Computed values

α-cristobalite SiO2(101) surface with 4.9 single silanol groups per nm², band of the Si-O stretch of O bonded to Hf and Si (mixed with the Hf-O stretch of O bonded to Hf and Si; one mode per cell) at the reacting site after the step O-H* + Hf(MeCp)2Me(OMe) → O-Hf(MeCp)Me(OMe)* + MeCpH, cell area 1.6 nm²; r2SCAN+rVV10 (remark: the product may have lower forms); average interatomic distance in the bonds that stretch 1.598 Å; Cartesian force constant of the bonded pair projected onto the bond axis 27.6 eV/Å²; band composition (share of the assigned motion) 69 %